formula, symmetry, system, theory, result, lab value
tetragonal CuMg₂InTe₄, I4̄2m, -, r2SCAN meta-GGA, magnetic moment 0.00 μB per atom, -
monoclinic AlHTe, P2₁/c, -, r²SCAN+rVV10, average volume per atom 20.8 Å³ per atom, -
hexagonal BaZrNbSe₅, P6̄, -, r2SCAN meta-GGA, magnetic moment 0.12 μB per atom, -
orthorhombic Zn₂Ti₂O₅, Cmc2₁, -, r²SCAN+U, average volume per atom 11.2 Å³ per atom, -
InSe, I4/m, -, r²SCAN+rVV10, calculated density 5.13 g/cm³; signed distance to the hull of all other phases (positive above) 39 meV per atom; cohesive energy of the solid 3.29 eV atom⁻¹, InSe (phase not stated): density = 5.55 g/cm³
orthorhombic TiNb₃Te₂Se₄, C222₁, -, r2SCAN meta-GGA, average volume per atom 22.3 Å³ per atom, -
trigonal Sr₃LaTa₃Nb₆Te₃O₃₆, P3̄m1, -, r2SCAN meta-GGA, modulus of elasticity in shear 80.7 GPa; E 189 GPa, -
orthorhombic BaMoS₃, Pnma, non-spin-polarized, r2SCAN meta-GGA, calculated density 4.67 g/cm³; cohesive energy of the solid 4.67 eV atom⁻¹; density of states at the Fermi level 0.845 per eV per atom, -
monoclinic Mn₂MoTc₂F₁₅, Cc, -, r²SCAN+U, modulus of elasticity in shear 20 GPa; E 46 GPa, -
rhombohedral KOsO₃, R3̄, -, HSE06 hybrid DFT, calculated band gap 2.10 eV, -
LiNbO3-type MgGeO₃, -, -, a fit to the RPA's screening (on r²SCAN's bands), range-separation parameter μ 1.48 Å⁻¹, -
Mn2VS3, Pmmn, -, r²SCAN+rVV10, largest atom-resolved magnetic moment 4.21 μB; μ_0M 0.00 T, -
orthorhombic Ga₃SbAs₂, C222₁, -, r²SCAN+rVV10, calculated density 5.46 g/cm³; signed distance to the hull of all other phases (positive above) 22 meV per atom; cohesive energy of the solid 3.34 eV atom⁻¹, -
BiMnV2Te2, P-3m1, -, r²SCAN+rVV10, enthalpy of formation -0.38 eV atom⁻¹, -
trigonal Mn₂PdBi₂, P3m1, -, r²SCAN+rVV10, average volume per atom 22.4 Å³ per atom, -
orthorhombic Ti₂MoC₃, Pnma, -, anisotropic Eliashberg theory in PBEsol, anisotropic Eliashberg T_c 9.9 K, -
Co3Ga4, R-3m, -, "r²SCAN+DMFT at 600 K with a fixed double counting, paramagnetic", "charge gap of the paramagnetic DMFT solution 0.0 eV; DMFT mass enhancement 1.39; linear specific-heat coefficient γ (DMFT, per f.u.) 16.0 mJ/(mol K²); largest DMFT instantaneous on-site magnetic moment (z component) 1.39 μB; maximum persistent local magnetic moment along one axis in the paramagnetic state (DMFT) 0.18 μB", -
hexagonal CoHfO₃, P6₃cm, -, r²SCAN+U, modulus of elasticity in shear 70 GPa; E 187 GPa, -
tetragonal Ta₂Au₂Ge, P4/mbm, -, r2SCAN meta-GGA, calculated band gap 0.00 eV, -
orthorhombic MnCoAl₂, Cmcm, -, r2SCAN meta-GGA, magnetic moment 0.00 μB per atom, -
cubic Rh₂Si, Fm3̄m, -, DFT (PBEsol), magnetic moment 0.00 μB per atom, -
orthorhombic BeB₂C₂, Pnnm, (100) surface, r2SCAN meta-GGA, E_vac − E_VBM 4.99 eV, -
triclinic In₂SiSe₅, P1̄, -, r²SCAN+rVV10, calculated density 4.84 g/cm³; signed distance to the hull of all other phases (positive above) 1 meV per atom; cohesive energy of the solid 3.56 eV atom⁻¹, -
orthorhombic SrTa₃Au, Pmma, -, r2SCAN meta-GGA, average volume per atom 23.0 Å³ per atom, -